DFT results

2H-phase MoSe2 (P63/mmc) with 4.17% Zr-for-Mo substitution (dopant concentration 6.7×10²⁰ cm⁻³), layered bulk crystal, periodic neutral dopants, pristine r2SCAN+rVV10 cell, no SOC; r²SCAN on r²SCAN+rVV10 geometries (remark: the same calculation in HSE06 missed its lab check; the sampled k-points may miss some valleys); optical mass m_opt with the acceptors replaced by host atoms and jellium at the same hole count 1.01 mₑ; unscreened intraband plasma energy ħω_p of the undoped host cell charged with an equal number of holes in jellium 1.36 eV
Te-doped AlAs (F-43m, 3.4×10²⁰ cm⁻³, 1.56% of As sites substituted), periodically repeated neutral dopants, lattice constants fixed at the undoped r2SCAN values, no SOC; TASK on r²SCAN geometries (remark: the same calculation in HSE06 missed its lab check); electron effective mass from the plasma frequency (undoped host, rigid bands, same n) 0.361 mₑ; unscreened intraband plasma energy ħω_p of the dopant-free host with the Fermi level rigidly shifted to the same electron density 1.14 eV
cubic SrTiO3 (Pm-3m) doped with Y on 3.7% of the Sr sites (6.2×10²⁰ cm⁻³), periodically repeated neutral dopants, lattice constants fixed at the undoped r2SCAN values, no SOC; LAK on r²SCAN geometries (remark: the same calculation in HSE06 missed its lab check; forms that distort the whole host were lower); electron effective mass from the plasma frequency (undoped host, rigid bands, same n) 0.748 mₑ; unscreened intraband plasma energy ħω_p of the dopant-free host with the Fermi level rigidly shifted to the same electron density 1.07 eV
cubic SrTiO3 (Pm-3m) with Nb on 12.5% of the Ti sites (2.1×10²¹ cm⁻³), periodic array of neutral dopants, at the undoped r2SCAN lattice, no spin-orbit coupling; DFT-r2SCAN (remark: the same calculation in HSE06 missed its lab check; forms that distort the whole host were lower); electron effective mass from the plasma frequency (undoped host, rigid bands, same n) 0.783 mₑ; unscreened intraband plasma energy ħω_p of the dopant-free host with the Fermi level rigidly shifted to the same electron density 1.92 eV
BAs (F-43m) with Sn on 3.12% of the B sites (1.1×10²¹ cm⁻³), periodic array of neutral dopants, at the undoped r2SCAN lattice, no spin-orbit coupling; LAK on r²SCAN geometries (remark: the same calculation in HSE06 missed its lab check); electron effective mass from the plasma frequency (undoped host, rigid bands, same n) 0.376 mₑ; unscreened intraband plasma energy ħω_p of the dopant-free host with the Fermi level rigidly shifted to the same electron density 2.04 eV
InAlP2 (space group P-4m2) with 12.5% of the Al atoms replaced by Mg (1.4×10²¹ cm⁻³), periodically doped ordered alloy, neutral impurities, r2SCAN cell parameters from before doping, excluding SOC; TASK on r²SCAN geometries (remark: the same calculation in HSE06 missed its lab check); optical mass m_opt with the acceptors replaced by host atoms and jellium at the same hole count 0.684 mₑ; unscreened intraband plasma energy ħω_p of the undoped host cell charged with an equal number of holes in jellium 1.66 eV
heavily germanium-doped BP (F-43m, 1.3×10²¹ dopant atoms/cm³ on 3.12% of the phosphorus sites), periodically repeated neutral dopants, lattice constants fixed at the undoped r2SCAN values, no SOC; LAK on r²SCAN geometries (remark: the same calculation in HSE06 missed its lab check); hole optical mass from rigid-band filling of the pure host to the same carrier concentration 0.419 mₑ; rigid-band unscreened plasma energy of the pristine host at equal hole density 2.10 eV
Be-doped AlSb (F-43m, 2.7×10²⁰ cm⁻³, 1.56% of Al sites substituted), regular array of uncharged dopant atoms, r2SCAN+rVV10-optimized cell of the undoped host, spin-orbit effects omitted; LAK on r²SCAN geometries (remark: the same calculation in HSE06 missed its lab check); hole optical mass from rigid-band filling of the pure host to the same carrier concentration 0.405 mₑ; rigid-band unscreened plasma energy of the pristine host at equal hole density 0.954 eV
2H-WSe2 (P63/mmc) with Cl on 2.08% of the Se sites (6.7×10²⁰ cm⁻³), bulk layered crystal, periodic array of neutral dopants, at the undoped r2SCAN+rVV10 lattice, no spin-orbit coupling; LAK on r²SCAN+rVV10 geometries (remark: the same calculation in HSE06 missed its lab check); electron effective mass from the plasma frequency (undoped host, rigid bands, same n) 0.568 mₑ; unscreened intraband plasma energy ħω_p of the dopant-free host with the Fermi level rigidly shifted to the same electron density 1.28 eV
Te-doped AlSb (F-43m, 5.4×10²⁰ cm⁻³, 3.12% of Sb sites substituted), regular array of uncharged dopant atoms, r2SCAN+rVV10-optimized cell of the undoped host, spin-orbit effects omitted; LAK on r²SCAN geometries (remark: the same calculation in HSE06 missed its lab check; the sampled k-points may miss some valleys); optical effective mass for the same electron doping modelled by a uniform neutralising background instead of dopants 0.416 mₑ; unscreened ωp of the jellium-compensated pristine host at equal electron concentration 1.33 eV
S-doped AlP (F-43m, 7.6×10²⁰ cm⁻³, 3.12% of P sites substituted), periodically repeated neutral dopants, lattice constants fixed at the undoped r2SCAN values, no SOC; HSE06 on r²SCAN geometries (remark: this method missed its lab check); electron effective mass from the plasma frequency (undoped host, rigid bands, same n) 0.408 mₑ; unscreened intraband plasma energy ħω_p of the dopant-free host with the Fermi level rigidly shifted to the same electron density 1.60 eV
AlAs (F-43m) with Te on 6.25% of the As sites (1.4×10²¹ cm⁻³), periodic array of neutral dopants, at the undoped r2SCAN lattice, no spin-orbit coupling; DFT-r2SCAN (remark: the same calculation in HSE06 missed its lab check); electron effective mass from the plasma frequency (undoped host, rigid bands, same n) 0.440 mₑ; unscreened intraband plasma energy ħω_p of the dopant-free host with the Fermi level rigidly shifted to the same electron density 2.07 eV
Mg-doped AlAs (F-43m, 6.8×10²⁰ cm⁻³, 3.12% of Al sites substituted), periodically repeated neutral dopants, lattice constants fixed at the undoped r2SCAN values, no SOC; HSE06 on r²SCAN geometries (remark: this method missed its lab check); hole optical mass from rigid-band filling of the pure host to the same carrier concentration 0.531 mₑ; rigid-band unscreened plasma energy of the pristine host at equal hole density 1.33 eV
hafnium-doped α-Ga2O3 (R-3c), 6.25% Ga-site substitution, 2.6×10²¹ cm⁻³, periodically repeated neutral dopants, lattice constants fixed at the undoped r2SCAN values, no SOC; HSE06 on r²SCAN geometries (remark: this method missed its lab check); electron effective mass from the plasma frequency (undoped host, rigid bands, same n) 0.513 mₑ; unscreened intraband plasma energy ħω_p of the dopant-free host with the Fermi level rigidly shifted to the same electron density 2.64 eV
2H-MoS2 (P63/mmc) with As on 1.56% of the S sites (5.8×10²⁰ cm⁻³), bulk layered crystal, periodic array of neutral dopants, at the undoped r2SCAN+rVV10 lattice, no spin-orbit coupling; LAK on r²SCAN+rVV10 geometries (remark: the same calculation in HSE06 missed its lab check); hole optical mass from rigid-band filling of the pure host to the same carrier concentration 0.836 mₑ; rigid-band unscreened plasma energy of the pristine host at equal hole density 0.975 eV
heavily tin-doped GaP (F-43m, 1.5×10²¹ dopant atoms/cm³ on 6.25% of the gallium sites), periodically repeated neutral dopants, lattice constants fixed at the undoped r2SCAN values, no SOC; HSE06 on r²SCAN geometries (remark: this method missed its lab check); electron effective mass from the plasma frequency (undoped host, rigid bands, same n) 0.411 mₑ; unscreened intraband plasma energy ħω_p of the dopant-free host with the Fermi level rigidly shifted to the same electron density 2.28 eV
BP (F-43m) with Sn on 6.25% of the B sites (2.7×10²¹ cm⁻³), periodic array of neutral dopants, at the undoped r2SCAN lattice, no spin-orbit coupling; HSE06 on r²SCAN geometries (remark: this method missed its lab check); electron effective mass from the plasma frequency (undoped host, rigid bands, same n) 0.433 mₑ; unscreened intraband plasma energy ħω_p of the dopant-free host with the Fermi level rigidly shifted to the same electron density 2.92 eV
Sn-doped AlP (F-43m, 7.6×10²⁰ cm⁻³, 3.12% of Al sites substituted), periodically repeated neutral dopants, lattice constants fixed at the undoped r2SCAN values, no SOC; LAK on r²SCAN geometries (remark: the same calculation in HSE06 missed its lab check); electron effective mass from the plasma frequency (undoped host, rigid bands, same n) 0.450 mₑ; unscreened intraband plasma energy ħω_p of the dopant-free host with the Fermi level rigidly shifted to the same electron density 1.53 eV
GaP (F-43m) with Mg on 6.25% of the Ga sites (1.5×10²¹ cm⁻³), periodic array of neutral dopants, at the undoped r2SCAN lattice, no spin-orbit coupling; HSE06 on r²SCAN geometries (remark: this method missed its lab check); hole optical mass from rigid-band filling of the pure host to the same carrier concentration 0.475 mₑ; rigid-band unscreened plasma energy of the pristine host at equal hole density 2.12 eV
Cd-doped AlP (F-43m, 7.6×10²⁰ cm⁻³, 3.12% of Al sites substituted), periodically repeated neutral dopants, lattice constants fixed at the undoped r2SCAN values, no SOC; TASK on r²SCAN geometries (remark: the same calculation in HSE06 missed its lab check); hole optical mass from rigid-band filling of the pure host to the same carrier concentration 0.631 mₑ; rigid-band unscreened plasma energy of the pristine host at equal hole density 1.29 eV
BP (F-43m) with C on 1.56% of the B sites (6.7×10²⁰ cm⁻³), periodic array of neutral dopants, at the undoped r2SCAN lattice, no spin-orbit coupling; HSE06 on r²SCAN geometries (remark: this method missed its lab check); electron effective mass from the plasma frequency (undoped host, rigid bands, same n) 0.371 mₑ; unscreened intraband plasma energy ħω_p of the dopant-free host with the Fermi level rigidly shifted to the same electron density 1.58 eV
cubic BN (F-43m) with Ge on 1.56% of the B sites (1.3×10²¹ cm⁻³), periodic array of neutral dopants, at the undoped r2SCAN lattice, no spin-orbit coupling; HSE06 on r²SCAN geometries (remark: this method missed its lab check); electron effective mass from the plasma frequency (undoped host, rigid bands, same n) 0.407 mₑ; unscreened intraband plasma energy ħω_p of the dopant-free host with the Fermi level rigidly shifted to the same electron density 2.12 eV